DFT results

## Sc6SiGe2Br6 (space group C2/m)
vdW-DF-C09 results
remark: doubtful: it includes the strain energy of another functional's geometry
enthalpy of mixing ΔH_mix from the R-3m end members Sc2GeBr2 and Sc2SiBr2: 0.337 meV per atom